Computed values

Crystal, System, Method, Remark, Energy relative to the mean of the two neighbouring charge states (positive if this form is never stable) [eV]
amorphous InGaZnO4 of low density (4.75 g/cm³), "O vacancy (charge +1; the missing O was bonded to 1 In, 1 Ga and 1 Zn; nearest metals Zn at 1.9 Å, In at 2.1 Å, Ga at 2.1 Å, Ga at 3.1 Å and Zn at 3.7 Å)", HSE06, not checked against measurements; a learned potential made the glass, 0.22